Computed values

compound; system; theory; remark; forward intrinsic coercive field (maximum-slope estimate from the switching path) [MV/cm]; backward-switching intrinsic E_c, from the steepest gradient of the energy–polarization path [MV/cm]
polar Pca2₁ ZrO₂ containing Mg on 3.12% of cation sites together with compensating O-site vacancies on 1.56% of O sites; (111) thin film, in-plane biaxial strain +3%, one Zr₃₁MgO₆₃ quasirandom supercell, homogeneous ferroelectric switching along the polar/spacer layer-exchange path; r²SCAN; "the same calculation in r2SCAN+rVV10 missed its lab check; the polar phase is strongly distorted; real films switch at far lower fields"; 10.5; 5.0
polar Pca2₁ ZrO₂ containing Sc on 6.25% of cation sites together with compensating O-site vacancies on 1.56% of O sites; (001) epitaxial film, biaxial strain of +1%, alloy modelled by one Zr₃₀Sc₂O₆₃ SQS, spatially uniform switching by oxygen transit through the metal planes, via Pbcm; GGA-PBEsol; "the same calculation in r2SCAN+rVV10 missed its lab check; real films switch at far lower fields"; 15.1; 14.8
polar orthorhombic (Pca21) HfO2 with Ti on 6.25% of the cation sites; (111) film at -1% biaxial strain, one quasi-random Hf30Ti2O64 cell, uniform polarization reversal through the tetragonal structure; GGA-PBEsol; "the same calculation in r2SCAN+rVV10 missed its lab check; the tetragonal structure is distorted; real films switch at far lower fields"; 15.2; 14.6
polar Pca2₁ Hf₀.₅Zr₀.₅O₂ containing Sc on 6.25% of cation sites together with compensating O-site vacancies on 1.56% of O sites; (001) epitaxial film, biaxial strain of +2%, alloy modelled by one Hf₁₅Zr₁₅Sc₂O₆₃ SQS, spatially uniform switching by oxygen transit through the metal planes, via Pbcm; GGA-PBEsol; "the same calculation in r2SCAN+rVV10 missed its lab check; real films switch at far lower fields"; 16.4; 16.1